Computed values

Crystal; Symmetry; System; Method; Remark; Result; experimental value
HfZr3CN3; R3m; -; PET-OMat-S (machine-learned potential); -; average volume per atom 12 Å3/atom; -
ZnS; R3m; -; PBEsol; -; min. optical phonon freq. at Γ (imag. as negative) 55.23 cm^-1; -
Ti2PdAg; Pmm2; -; PBEsol; -; E_f -0.2 eV atom⁻¹; -
BaSnO2S; P4/mmm; at a pressure of 1.5 GPa; PBEsol; -; average volume per atom 18 Å3/atom; -
MoSnSe4; Imma; -; PBEsol; without LO-TO splitting; highest phonon wavenumber at q = 0 (without LO–TO splitting) 248 cm^-1; -
PdNi3Al4; P4/mmm; -; r2SCAN; -; E_f -0.7 eV atom⁻¹; -
ordered In0.5Ga0.5Se; P6_3mc; -; GW (G0W0 from PBE); -; calculated band-gap energy 1.1 eV; -
ZrMn2 Laves phase; -; FM; PBEsol; -; "a-axis lattice constant 4.858 Å; c-axis lattice parameter 8.096 Å; mass density 8.073 g cm⁻³; mean nearest-neighbour distance 2.556 Å"; ZrMn2 (MgZn2 type (C14), P63/mmc): a = 5.03, c = 8.22 Å